DFT results

Task: estimate the r2SCAN+rVV10 result for Cl2 S2 U1 (space group C2/m).
Answer: mean Bader atomic volume of uranium 18.4 Å³, mean Bader atomic volume of sulfur 27.5 Å³ and mean Bader atomic volume of chlorine 29.2 Å³

Task: estimate the r2SCAN+rVV10 result for As1 Sc1 Sr1 (space group P4/nmm).
Answer: mean Bader atomic volume of strontium 30.7 Å³, mean Bader atomic volume of scandium 14.2 Å³ and mean Bader atomic volume of arsenic 43.1 Å³

Q: What does r2SCAN give for B2 Mo2 Sc1 (space group P4/mbm)?
A: The mean Bader atomic volume of scandium is 9.2 Å³, the mean Bader atomic volume of molybdenum is 15.1 Å³ and the mean Bader atomic volume of boron is 10.0 Å³.

Q: What does r2SCAN give for Ag2 Sn1 Sr2 (space group C2/c)?
A: The mean Bader atomic volume of strontium is 21.0 Å³, the mean Bader atomic volume of silver is 28.8 Å³ and the mean Bader atomic volume of tin is 39.5 Å³.

Q: What does r2SCAN give for Ag4 Mo5 O17 (space group P-1)?
A: The mean Bader atomic volume of silver is 18.7 Å³, the mean Bader atomic volume of molybdenum is 9.4 Å³ and the mean Bader atomic volume of oxygen is 14.0 Å³.

Task: estimate the r2SCAN result for Al2 In3 Ti3 (space group P-62m).
Answer: mean Bader atomic volume of titanium 13.2 Å³, mean Bader atomic volume of indium 23.9 Å³ and mean Bader atomic volume of aluminum 18.7 Å³

Task: estimate the r2SCAN+U result for Sr3Cr2HfO9 (space group C2).
Answer: mean Bader atomic volume of strontium 15.6 Å³, mean Bader atomic volume of chromium 6.7 Å³, mean Bader atomic volume of hafnium 9.4 Å³ and mean Bader atomic volume of oxygen 12.3 Å³

Task: estimate the r2SCAN result for RhGa2 (space group Pnma).
Answer: mean Bader atomic volume of rhodium 18.0 Å³ and mean Bader atomic volume of gallium 13.4 Å³

Q: What does r2SCAN give for Co1 Mo1 P2 (space group Pnma)?
A: The mean Bader atomic volume of molybdenum is 12.7 Å³, the mean Bader atomic volume of cobalt is 9.8 Å³ and the mean Bader atomic volume of phosphorus is 14.1 Å³.

Task: estimate the r2SCAN result for Cu4 Sr5 (space group P63/mcm).
Answer: mean Bader atomic volume of strontium 23.7 Å³ and mean Bader atomic volume of copper 39.9 Å³

Q: What does r2SCAN+rVV10 give for Pt2 S6 Sb1 (space group C2/m)?
A: The mean Bader atomic volume of platinum is 15.7 Å³, the mean Bader atomic volume of antimony is 17.2 Å³ and the mean Bader atomic volume of sulfur is 23.0 Å³.

Task: estimate the r2SCAN+rVV10 result for As2 Ba1 Sr2 (space group P-3m1).
Answer: mean Bader atomic volume of barium 30.6 Å³, mean Bader atomic volume of strontium 22.8 Å³ and mean Bader atomic volume of arsenic 51.5 Å³